First-principles data

Within r2SCAN, triclinic CuYNa₂F₈ in P1̄ is found to have a me* (DOS) of 21 m₀, a 300 K effective density of conduction-band states NC of 2.4e+21 cm⁻³, a hole eff. mass of 4.9 m₀, a hole density-of-states effective mass of 11 m₀, an effective DOS Nv (T = 300 K) of 9.2e+20 cm⁻³ and a splitting of the top two valence bands of 0.10 eV.
orthorhombic PdCuNa₂F₈ in Cmmm was studied in r2SCAN, where its me* (DOS) equals 13 m₀, its 300 K effective density of conduction-band states NC equals 1.1e+21 cm⁻³, its energy difference from the first conduction band to the next with the same spin equals 0.00 eV, its hole density-of-states effective mass equals 28 m₀, its effective DOS Nv (T = 300 K) equals 3.6e+21 cm⁻³ and its energy separation to the next valence band of the same spin equals 0.40 eV.